Nb2MnIr2NiAl2 (P-4m2) was studied in r²SCAN, where its frequency of the lowest Γ-point optical mode (negative values denote imaginary frequencies) equals -37.70 1/cm.

AlCo2Cu5 (C2/m) was studied in PET-OMat-S (machine-learned potential), where its frequency of the lowest Γ-point optical mode (negative values denote imaginary frequencies) equals 110.3 1/cm.

Within PET-OMat-S (machine-learned potential), W3C (Pnma) is found to have a frequency of the lowest Γ-point optical mode (negative values denote imaginary frequencies) of 16.20 1/cm.

TaRe2Ga (P4/mmm) was studied in PET-OMat-S (machine-learned potential), where its frequency of the lowest Γ-point optical mode (negative values denote imaginary frequencies) equals 51.32 1/cm.

A 2D form of titanium diselenide was studied in PET-OMat-S (machine-learned potential), where its frequency of the lowest Γ-point optical mode (negative values denote imaginary frequencies) equals 52.30 1/cm.

LiBa2PtO6 (P4/mmm) was studied in SevenNet-0 (machine-learned potential), where its frequency of the lowest Γ-point optical mode (negative values denote imaginary frequencies) equals 68.90 1/cm.

Within MACE-MPA-0 (machine-learned potential), BaCdSb2 (P4/nmm) is found to have a frequency of the lowest Γ-point optical mode (negative values denote imaginary frequencies) of -94.72 1/cm.

WTaPd4 (P4/mmm) was studied in PET-OMat-S (machine-learned potential), where its frequency of the lowest Γ-point optical mode (negative values denote imaginary frequencies) equals 58.13 1/cm.

Ca2AlNbO6 (Fm-3m) was studied in SevenNet-l3i5 (machine-learned potential), where its frequency of the lowest Γ-point optical mode (negative values denote imaginary frequencies) equals -189.4 1/cm.

Sn3ZnS4 (R-3m) was studied in PET-MAD-S 1.6 (machine-learned potential), where its frequency of the lowest Γ-point optical mode (negative values denote imaginary frequencies) equals -82.99 1/cm.

cesium hexachlorocerate(IV) (Fm-3m) was studied in PBEsol+U, where its frequency of the lowest Γ-point optical mode (negative values denote imaginary frequencies) equals 28.23 1/cm.

Li2RhGa (F-43m) (+2.4% biaxial strain in the (001) plane) was studied in N12, where its frequency of the lowest Γ-point optical mode (negative values denote imaginary frequencies) equals 187.8 1/cm.

C18H8N4O2 (C2/m) (at 2 GPa) was studied in MACE-MPA-0+D3(BJ) (machine-learned potential), where its frequency of the lowest Γ-point optical mode (negative values denote imaginary frequencies) equals 53.11 1/cm.

Within HSE06+D3(BJ), SbO2IF8 (P2_1/c) (at 8 GPa) is found to have a frequency of the lowest Γ-point optical mode (negative values denote imaginary frequencies) of 68.14 1/cm.

B7N5P2 (I-4m2) was studied in PET-MAD-S 1.6 (machine-learned potential), where its frequency of the lowest Γ-point optical mode (negative values denote imaginary frequencies) equals 206.4 1/cm.

Within PET-OMat-S (machine-learned potential), Cd2SnGeP2Sb2 (C2) is found to have a frequency of the lowest Γ-point optical mode (negative values denote imaginary frequencies) of 40.73 1/cm.